DFT results

At the r2SCAN meta-GGA level, tetragonal As₃MgRh₄Y₂ (#115) shows a ρλ product along the least favorable axis of 24.9 ×10⁻¹⁶ Ω m².
At the r2SCAN meta-GGA level, tetragonal AsMg₂Rh₅Si₂ (#127) shows a DOS at E_F of 0.21 per eV per atom.
According to r2SCAN meta-GGA, rhombohedral Ga₄LaNiRu₂ (#166) has a real permittivity ε′ at 633 nm of -0.38 and an imaginary part of the dielectric function at 633 nm of 15.
According to r2SCAN meta-GGA, AgPdTe (F-43m) has an average net Bader charge per Ag atom of 0.19 e, an average net Bader charge per Pd atom of -0.21 e and an average net Bader charge per Te atom of 0.02 e.